Compound; Symmetry; Case; Method; Remark; Result
hydroxylated monoclinic ZrO2(-111), with 4.5 bridging OH per nm²; -; "surface O atom (bonded to H and 3 Zr; 1.0 Å below the adsorbate-free surface's top heavy atom) beside reacted NF3 (split into NO (with O from the slab, with no bond to the surface) and 3 × F (on Zr)), coverage 0.75 per nm²"; r2SCAN on r2SCAN+rVV10 geometries; other products may be lower; "Bader charge of O (ground state) -1.37 e; Bader charge of O (with the core hole, counting its charge) -0.88 e"
bare Mo(110); -; "C atom (bonded to 3 H and N; 5.1 Å above the adsorbate-free surface's top heavy atom; one of 4 alike) of intact adsorbed Sn(NMe2)4, coverage 0.89 per nm²"; r2SCAN on r2SCAN+rVV10 geometries; at best metastable, as a reacted form is lower; Bader charge of C (ground state) 0.41 e
1L WS2 covered by amorphous HfO2; -; "O dangling bond (backed by three Hf) (charge -1; 2.0 Å into the amorphous HfO2 from the interface; nearest its centre are O at 0.0 Å, Hf at 2.2 Å and Hf at 2.2 Å) in a stack"; PBEsol on HSE06+D3(BJ) geometries; "atoms' shifts narrowly missed their lab check; one small model of the interface"; "initial-state O 1s binding-energy shift caused by the defect (mean over 2 atoms 3.0 Å from the defect's centre) -0.24 eV; initial-state O 1s binding-energy shift caused by the defect (one atom 3.1 Å from the defect's centre) -0.22 eV; initial-state O 1s binding-energy shift caused by the defect (one atom 3.2 Å from the defect's centre, the lower in value of 2 sorts there) -0.26 eV; initial-state O 1s binding-energy shift caused by the defect (one atom 3.2 Å from the defect's centre, the higher in value of 2 sorts there) -0.15 eV; initial-state Hf 4f binding-energy shift caused by the defect (one atom 3.7 Å from the defect's centre) -0.17 eV; initial-state O 1s binding-energy shift caused by the defect (mean over 2 atoms 3.8 Å from the defect's centre) -0.28 eV"
S vacancy near the interface of amorphous HfO2 on one-layer MoS2; -; 1.5 Å deep in single-layer MoS2 (interface 2), Mo-coordinated site, CN = 3; HISS; "one site in one model; a broken-symmetry spin state; the same calculation in HSE06 missed its lab check"; "transition level above valence band of monolayer MoS2 (0/-1) 1.21 eV; transition level above valence band of monolayer MoS2 (-1/-2) 1.91 eV"
nickel monoaluminide (NiAl); Pm-3m; freestanding 0.72-nm-thick (100)-oriented thin film, 5 atomic layers thick, Al-terminated top and bottom, top side covered with 6.1 ordered O adatoms per nm²; RPBE on rescaled r2SCAN geometries; -; density of states at the Fermi level (per atom of the conductor) 0.617 states/(eV atom)
the aqueous cleavage of the Si-O bond of Si(CH=CH2)(OH)2-OSiH3 (a cluster model of a low-k film or a silane's monolayer) by F⁻; -; 3 further explicit waters, etchant at 1 mol/L, associative path; LC-ωPBE-D3(BJ)/SMD//B3LYP-D4; this method missed its lab check; "Gibbs energy barrier at 25 °C (largest rise from the reactants or any minimum reached first) 69.8 kJ/mol; log10 of the Eyring rate per bond in s⁻¹ (25 °C, 1 mol/L of etchant) 0.6"
second TS of F⁻-induced Si–O bond scission in aqueous Si(OH)3-OSi(OH)3 (a molecular model of SiO2); -; "4 further explicit waters, etchant at 1 mol/L, associative path; at this point: Si-O breaks"; B3LYP-D4/C-PCM; -; "Si-O distance (bond to the leaving group) 2.362 Å; magnitude of the imaginary frequency 122 cm-1"
third intermediate in the aqueous cleavage of the Si-O bond of Si(OSiH3)F2-OSiH3 (a cluster model of SiO2) by HO2⁻ (keeping its O-O bond); -; "3 further explicit waters, etchant at 1 mol/L, associative path; at this point: adduct"; B3LYP-D4/C-PCM; -; Si-O distance (bond to the leaving group) 2.006 Å
free pair of neutral xenon and tungsten atoms; -; lowest-lying state found, unrestricted orbitals; scalar-relativistic ωB97M-V; unlike r2SCAN's; "net number of unpaired spins (0.6 Å apart) 2; net number of unpaired spins (2.2 Å apart) 4; net number of unpaired spins (2.4 Å apart) 4"
gaseous [V(NHMe)4]2; -; -; ωB97M-V//PBE0-D3(BJ); "spin-contaminated; a ground state's spin is unsure"; ground-state spin multiplicity 1
the gas-phase dissociation AlH3(thf)⁺ → AlH3⁺ + THF; -; thf: tetrahydrofuran; ωB97M-V//ωB97X-D3(BJ); not checked against measurements; dissociation energy at 0 K 2.99 eV
decomposition of adsorbed Ru(C2H5)(CO)2 to adsorbed Ru(C2H5)(CO) and adsorbed CO on the Ru(10-11) surface; -; -; optB88-vdW//rev-vdW-DF2; this method puts whole depositions too far uphill; reaction energy (each species adsorbed separately) -0.09 eV
unsupported 6-cation-layer slab model of the rutile (P42/mnm) TiO2 (101) surface; -; clean film held at +2% biaxial lattice strain; r2SCAN+rVV10; "not checked against measurements; the k-mesh can miss a band edge"; "ionisation energy (mean of both faces) 6.91 eV; electron affinity (mean of both faces) 4.49 eV; calculated band gap (counting any surface states) 2.4 eV"
dissociation step *CHCHC → *CHC + *CH on the (100) facet of HfN terminated by both Hf and N; -; -; rev-vdW-DF2; "not checked against measurements; the program warned about an electronic state"; reaction energy (each species adsorbed separately) 0.93 eV
α-cristobalite SiO2(101) surface with 4.9 single silanol groups per nm²; -; Y atom (bonded to 15 C, and to O of the surface) of intact adsorbed YCp3, areal coverage of 0.61 per square nanometer; HSE06 ΔSCF on r2SCAN+rVV10 geometries; "its lab check passed, but had no case like this; its calibration, in a metal, may not carry over; less sure for a transition metal in a compound"; core-level Y 3d5/2 binding energy (from the vacuum level of the adsorbate-free surface, calibrated to one measured line) 162.16 eV
the aqueous oxidation of the Si-Si bond of Si(SiH3)3-SiH3 (a cluster model of silicon) by H2O2; -; 3 further explicit waters, etchant at 1 mol/L, multistep oxidation; r2SCAN-D4/SMD//B3LYP-D4; "this method missed its lab check; the change with temperature is unreliable"; log10 of the Eyring rate per bond in s⁻¹ (80 °C, 1 mol/L of etchant) -1.7